When the neutral point defect Al_Ir in IrAgCu2Al4 in P3m1 (32-atom host supercell, chemical potentials taken from the elemental phases) is calculated with LDA (remark: doubtful: it includes the strain energy of another functional's geometry), the formation energy is 3.11 eV.
We ran PET-OMAD-S (machine-learned potential) on the point defect Br_Se (site 6 of 9) in Ti2Sn3SSe9 in P1 (on 1 of 18 sublattice sites) (remark: doubtful: it includes the strain energy of another functional's geometry) and found that its substitution energy is -0.98 eV.
When the (110) surface plane of Sc2RuNi in P4/mmm (9.0 Å slab) is calculated with PBEsol, the work function is 4.01 eV.
When the (100) surface plane of CaPdAgSi2 in I-4m2 (10.5 Å slab) is calculated with r2SCAN, the density of states within about 0.2 eV of the Fermi level is 0.494 states/eV per atom.
When Cs2NaFeBr6 in I4/mmm is calculated with HSE06 (remark: not the ground state), the calculated widest gap near the Fermi level is 2.394 eV, the calculated gap between filled and empty levels is 2.394 eV and the largest spin moment on one atom is 4.120 μB.
When the neutral point defect Pd_Bi in Pd5Ag2Bi in C2/m (cell size N_atoms = 32) is calculated with SCAN, the density of states within about 0.4 eV of the Fermi level is 0.674 states/eV per atom.
We ran rVV10 on the neutral point defect V_Pt (site 2 of 2) in TaPt2S3Se3 in P3m1 (cell size N_atoms = 36) and found that its density of states within about 0.4 eV of the Fermi level is 0.360 states/eV per atom.
When a 2D sheet of InSbS3 in C2/m (1 ML) is calculated with LDA (remark: doubtful: the result may have an error that comes from the set-up or the analysis), the mean electron effective mass is 0.32 electron masses.
We ran HSE06 on the (110) surface plane of La3Au2Si4 in C2/m (7.9 Å slab) and found that its work function is 3.17 eV.
We ran TASK on Th2S2SeH2 in R-3m and found that its mean electron effective mass is 0.92 electron masses.
We ran r2SCAN on the point defect In_Co in C15 TiCo2 in Fd-3m (on 1 of 16 sublattice sites) and found that its lattice constant a is 6.771 Å, its mean distance from the doped site to its 6 nearest neighbours is 2.504 Å and its change in volume per atom is 9.057 %.
We ran rMS-RPBEl on a 2D sheet of Ta2Se in P4/nmm (1 ML) and found that its density of states within about 0.2 eV of the Fermi level is 0.700 states/eV per atom.
When BaGeP2 in I-42d is calculated with HISS, the mean electron effective mass is 0.34 electron masses.
We ran PBEsol on Y5CN4 in R-3m and found that its elastic constant C33 is 308.2 GPa, its elastic constant C44 is 114.7 GPa, its Poisson's ratio (Hill average) is 0.223, its longitudinal speed of sound in a polycrystal is 7.287 km/s, its transverse speed of sound in a polycrystal is 4.352 km/s and its elastic Debye temperature is 586.2 K.
We ran mBEEF on the (11-20) surface plane of NiAl5 in P-3m1 (8.4 Å slab) and found that its work function is 4.15 eV.
We ran PBEsol+DMFT on Ag2FeGeSe4 in Pm and found that its largest lasting moment of a d shell in the paramagnet is 3.817 μB and its largest instantaneous moment of a d shell is 3.859 μB.